chalcopyrite AgGaS2 (I-42d); r2SCAN+D3(BJ); static dielectric constant: 8.9; vs observed: static permittivity 8.37 (chalcopyrite)
In2 Mg1 S3 Se1 (P1, triclinic), uniaxial [100] strain of +3.6%; r2SCAN; static dielectric constant: 8.2
Al3 Cu1 P2 Se2 (P-4m2, tetragonal), (001) biaxial strain, ε = +2%; r2SCAN (remark: doubtful); static dielectric constant: 9.4
Mg1 Se3 Te2 Zn4 (P1, triclinic); r2SCAN; static dielectric constant: 9.5
Br1 H1 O1 Rb2 (P2_1/m, monoclinic), uniaxial [001] strain of -0.5%; r2SCAN; static dielectric constant: 5.8
Hg1 Mg1 S5 Zn3 (R3m, rhombohedral), lattice parameters set to CdHgZn3S5 values; PBEsol (remark: doubtful); static dielectric constant: 10.7
O2 Rb2 Zn1 (Ibam, orthorhombic); r2SCAN; static dielectric constant: 11.5
Cd2 S3 Se1 Zn2 (Cmm2, orthorhombic); PBEsol (remark: doubtful); static dielectric constant: 9.9
K2NiF4-type Ba2ZrO4, -4.5% biaxial strain in (001), no Poisson relaxation; r2SCAN; static dielectric constant: 23.9
Be1 Se2 Zn1 (R3m, rhombohedral); PBEsol (remark: doubtful: it relaxed to a cell whose proportions differ from the given one's by over 8%); static dielectric constant: 9.1
Cd1 Cu2 S2 Si1 Te2 (C2, monoclinic); PBEsol (remark: doubtful); static dielectric constant: 13.1
La1 O8 V2 Y1 (I-4, tetragonal), (100) biaxial strain, ε = -1%; PBEsol; static dielectric constant: 17.6
Li1 S2 Y1 (I4_1/amd, tetragonal); PBEsol; static dielectric constant: 20.3
Li2O (Pnma), +1% uniaxial strain along [010], other dimensions held; PBEsol; static dielectric constant: 14.3; vs observed: unstrained Li2O (Fm-3m): static permittivity 6 (at 7-15 GHz, before irradiation, microwave cavity perturbation)
InGa2Al2N5 (I-4m2); PBEsol; static dielectric constant: 10.6
Ba2 Br1 In1 O3 (P4/nmm, tetragonal); r2SCAN; static dielectric constant: 19.7
LiNbO3-type ZnGeO3 (R3c), +5.4% shear strain between [1-100] and [11-20]; PBEsol; static dielectric constant: 19.3
Al1 Ga1 O8 Sb2 (P2, monoclinic), (001) biaxial strain, ε = -0.5%; r2SCAN; static dielectric constant: 11.4
Mg3 S8 Si2 Zn1 (R-3m, rhombohedral); r2SCAN; static dielectric constant: 16.3
Cd1 Mg3 S2 Te2 (Pm, monoclinic), +1.5% biaxial strain in (001), no Poisson relaxation; PBEsol (remark: doubtful); static dielectric constant: 8.9
boron orthophosphate (BPO4) (F-43m, cubic); PBEsol; static dielectric constant: 5.0
MgBi2O4 (C2/m); r2SCAN; static dielectric constant: 27.6
Mg3V2O8 (R-3m); r2SCAN; static dielectric constant: 8.7; vs observed: Mg3V2O8 (orthorhombic, Cmce): static permittivity 9.1 (ceramic, microwave frequency, sintered at 1050 C)
Ru3As2P10 (P1); PBEsol (remark: doubtful); static dielectric constant: 22.9